α′-Ag3In (Pm-3m), +1% uniaxial strain along [111] / PET-OMAD-S (machine-learned potential) / strain-induced change in total energy 0.459 meV atom⁻¹ / uniaxial stress (tension positive) 0.877 GPa
SiC (Imm2, #44), under biaxial strain of +3% in the (001) plane / GFN1-xTB (tight binding) / strain-induced change in total energy 28.38 meV atom⁻¹ / avg. in-plane stress (+ = tension) 12.13 GPa
CdAlSbSe (R3m), -1% biaxial strain in the (0001) plane / GGA-PBEsol / strain-induced change in total energy 1.810 meV atom⁻¹ / avg. in-plane stress (+ = tension) -1.028 GPa
wurtzite AlAs (P63mc), +2.4% uniaxial strain along [0001], other dimensions held / GFN1-xTB (tight binding) / strain-induced change in total energy 5.009 meV atom⁻¹ / uniaxial stress (tension positive) 3.011 GPa
C (Fd-3m, #227), [110], [001] shear strain component = +3% / GGA-PBEsol / strain-induced change in total energy 9.047 meV atom⁻¹ / tangential stress 17.18 GPa
gray Se, under biaxial strain of -1% in the (10-10) plane / PET-OMat-S+D3(BJ) (machine-learned potential) / strain-induced change in total energy 0.574 meV atom⁻¹ / avg. in-plane stress (+ = tension) -0.411 GPa
B2NP (R3m, #160), +1.5% (0001) biaxial strain, out-of-plane dimension fixed / r²SCAN / strain-induced change in total energy 6.620 meV atom⁻¹ / avg. in-plane stress (+ = tension) 7.821 GPa
ordered In0.25Ga0.75N (R3m, #160), [1-100], [11-20] shear strain component = +1.5% / r2SCAN+D4 / strain-induced change in total energy 0.902 meV atom⁻¹ / tangential stress 1.571 GPa